Ruddlesden-Popper SrLa2Al2O7, gap: HSE06, wavelength: 589, thickness: 500
functional: r2SCAN with independent particles and HSE06's gap, at long wavelengths
n(0) (IPA): 1.95
long-wavelength birefringence in the independent-particle approximation: 0.025

Li4Re4O7SF16 [Pm], gap: HSE06, wavelength: 589, thickness: 500
functional: r2SCAN with independent particles and HSE06's gap, at long wavelengths
n(0) (IPA): 1.89
long-wavelength birefringence in the independent-particle approximation: 0.162

cubic Ba2 Ir1 O6 Ta1 [Fm-3m], gap: HSE06, wavelength: 589, thickness: 500
functional: r2SCAN with independent particles and HSE06's gap, at long wavelengths
n(0) (IPA): 2.29
long-wavelength birefringence in the independent-particle approximation: 0.000

zircon (ZrSiO4), gap: HSE06, wavelength: 193, thickness: 500
functional: r2SCAN with independent particles and HSE06's gap, at long wavelengths
n(0) (IPA): 1.89
long-wavelength birefringence in the independent-particle approximation: 0.058
measured: refractive index 1.95 (zircon, average value), size of the birefringence 0.055 (zircon, single crystal, visible)

orthorhombic Ca2 I1 O4 P1 [Pbcm], gap: G0W0, wavelength: 589, thickness: 500
functional: r2SCAN with independent particles and G0W0's gap, at long wavelengths
n(0) (IPA): 1.80
long-wavelength birefringence in the independent-particle approximation: 0.033

monoclinic Cl2 S2 Ta1 [C2/m], gap: HSE06, wavelength: 589, thickness: 500
functional: r2SCAN+rVV10 with independent particles and HSE06's gap, at long wavelengths
n(0) (IPA): 2.37
long-wavelength birefringence in the independent-particle approximation: 0.189